DFT results

According to RPBE//rev-vdW-DF2, N₂H₄(ad) on a Rh(211) slab preloaded with 1.7 C5H4Et groups per nm² (slab cell with a surface area of 1.78 nm²) (remark: the same calculation in rev-vdW-DF2 missed its lab check on clean surfaces; the clean surface's cell may differ in width) has a ΔE_ads relative to the clean surface (positive = weaker adsorption) of 0.36 eV. At the rev-vdW-DF2 level, SiH₃CH₃ on Si-terminated tetragonal WSi₂(112) with 18.5 preadsorbed W atoms per nm² (slab cell with a surface area of 1.24 nm²) (remark: this method missed its lab check on clean surfaces; an adsorbed state may be short-lived; it may split as it lands; the layer is metastable; it binds differently on the clean surface) shows a ΔE_ads relative to the clean surface (positive = weaker adsorption) of -2.52 eV. At the r2SCAN+rVV10//rev-vdW-DF2 level, MoF₆ on Si-terminated tetragonal MoSi₂(112) with 6.5 preadsorbed Cl atoms per nm² (slab cell with a surface area of 1.24 nm²) (remark: the same calculation in rev-vdW-DF2 missed its lab check on clean surfaces; the surface itself rearranges; the layer rearranges into a higher form than its reference, and a lower one may exist; a ligand has nearly left the adsorbed molecule; may include a further rebuilding of the surface) shows a ΔE_ads relative to the clean surface (positive = weaker adsorption) of 1.70 eV. At the rev-vdW-DF2 level, SiH3Cl adsorbed on Si-terminated TaSi2(10-12) precovered with 7.9 Br per nm² (1.53 nm² cell) (remark: this method missed its lab check on clean surfaces; the surface itself rearranges; an adsorbed state may be short-lived; it may split as it lands; the layer has a lower arrangement that the search missed; may include a further rebuilding of the surface; it binds differently on the clean surface) shows a ΔE_ads relative to the clean surface (positive = weaker adsorption) of 0.70 eV. According to r2SCAN+rVV10//rev-vdW-DF2, AlCl₃F on Al-terminated Al₃Ta(110) with 8.6 F atoms per nm² preadsorbed (slab cell with a surface area of 1.4 nm²) (remark: the same calculation in rev-vdW-DF2 missed its lab check on clean surfaces; the surface itself rearranges; an adsorbed state may be short-lived; it binds differently on the clean surface) has a ΔE_ads relative to the clean surface (positive = weaker adsorption) of 0.48 eV. At the optB88-vdW//rev-vdW-DF2 level, H₂* on Si-terminated Mo₃Si(110) precovered with 8.9 Si*/nm² (slab cell with a surface area of 1.35 nm²) (remark: the same calculation in rev-vdW-DF2 missed its lab check on clean surfaces; it binds differently on the clean surface) shows a ΔE_ads relative to the clean surface (positive = weaker adsorption) of 0.23 eV. At the RPBE//rev-vdW-DF2 level, HCOO on Ru(10-15) with 2.4 Me-amd nm⁻² preadsorbed (1.69 nm² cell, Me-amd: N,N'-dimethylacetamidinate) (remark: the same calculation in rev-vdW-DF2 missed its lab check on clean surfaces; the clean surface's cell may differ in width) shows a ΔE_ads relative to the clean surface (positive = weaker adsorption) of 0.88 eV. According to r2SCAN+rVV10//rev-vdW-DF2, Ru(CO)₄ adsorbed on the CH₃-precovered Al-terminated RuAl(100) surface (5.6 CH₃/nm²) (slab cell with a surface area of 1.07 nm²) (remark: the same calculation in rev-vdW-DF2 missed its lab check on clean surfaces; the layer rearranges into a higher form than its reference, and a lower one may exist; it may split as it lands) has a ΔE_ads relative to the clean surface (positive = weaker adsorption) of 1.01 eV. According to r2SCAN+rVV10//rev-vdW-DF2, HCOOH on Ir(111) with 2.5 Me-amd nm⁻² preadsorbed (1.61 nm² cell, Me-amd: N,N'-dimethylacetamidinate) (remark: the same calculation in rev-vdW-DF2 missed its lab check on clean surfaces; the clean surface's cell may differ in width; it binds differently on the clean surface) has a ΔE_ads relative to the clean surface (positive = weaker adsorption) of 0.03 eV. According to r2SCAN+rVV10//rev-vdW-DF2, MoO2I2 adsorbed on Mo(321) precovered with 5.4 Si per nm² (1.11 nm² cell) (remark: the same calculation in rev-vdW-DF2 missed its lab check on clean surfaces; it may split as it lands; the clean surface was searched harder than the layer) has a ΔE_ads relative to the clean surface (positive = weaker adsorption) of 2.84 eV. According to rev-vdW-DF2, Ru(CH3C(CH)C(CH2)CH3) adsorbed on Ru/Si-terminated CsCl-type RuSi(110) precovered with 14.4 Si per nm² (slab cell with a surface area of 0.97 nm²) (remark: this method missed its lab check on clean surfaces; the surface itself rearranges; an adsorbed state may be short-lived; it binds differently on the clean surface) has a ΔE_ads relative to the clean surface (positive = weaker adsorption) of -1.29 eV. According to RPBE//rev-vdW-DF2, SiH₃SiH₂SiH₂ on the Ni-terminated (100) surface of δ-Ni₂Si (axes b < a < c) bearing 13.4 Si atoms per nm² (slab cell with a surface area of 1.05 nm²) (remark: the same calculation in rev-vdW-DF2 missed its lab check on clean surfaces; the surface itself rearranges; an adsorbate has partly split) has a ΔE_ads relative to the clean surface (positive = weaker adsorption) of 2.26 eV.